Calculations on a neutral missing Be atom in α-BeBr₂ (30-atom cell, Br-rich) with PET-OMat-S+D3(BJ) (machine-learned potential) yield a formation energy of 0.5 eV.